At the LAK on r²SCAN geometries level, an In atom (bonded to 6 O; 3.45 Å from the defect) at an O vacancy with one H 2.5 Å away (charge -1; as H on metal; the missing O was bonded to 2 In and 2 Zn; the metals nearest to the vacant site are In at 1.7 Å, Zn at 1.8 Å, In at 2.1 Å, Zn at 2.3 Å and Ga at 3.4 Å) in amorphous InGaZnO4 of low density (5.24 g/cm³) (remark: such values missed their lab check, which had only other elements; a learned potential made the glass; it may ionize in a larger cell; metals trap two of the electrons, and in HSE06 such forms are almost never as stable as charge +1; the sign means little, as η is near 1) shows a QCC C_Q for In-115 of 99 MHz.
According to r²SCAN+rVV10, the reaction Si-Si + HBr → Si-Br + H-Si of one molecule with one Si-Si bond in hydrogenated amorphous silicon carbide (SiC:H) with 42% H (modelled as Si40C44H60) (mean over 3 typical bonds) (remark: this method missed its lab check on reaction energies; the glass is a bond-switching model; many such bonds gave no path) has a reaction energy ΔE referenced to the isolated molecule and the bare glass, negative if favorable of 0.53 eV.
According to rev-vdW-DF2, the band of the bend of OH bonded to Al (the higher in wavenumber of 2 such; one mode per cell) at the reacting site after the step O-H* + HfCl4 → O-HfCl3* + HCl on hydroxylated alpha-Al2O3 (1-102) carrying 4.1 × 10¹⁴ terminal and 4.1 × 10¹⁴ bridging OH per cm² (1.2 nm² surface cell) (remark: such values missed their lab check in r2SCAN+rVV10; the product may have lower forms; less sure, as it couples to atoms that were held) has a harmonic normal-mode frequency of 772 cm-1.
According to RPBE//rev-vdW-DF2, the reaction Al(iPr-amd)(CH3)2* → Al(iPr-amd)(CH3)* + CH3* on Al/Cu-terminated η2-CuAl(001) (axes b < c < a) (iPr-amd: N,N'-diisopropylacetamidinate) (remark: the top lies below the separated reactants or products) has a transition-state energy referenced to the vapour-phase reactant of 0.79 eV.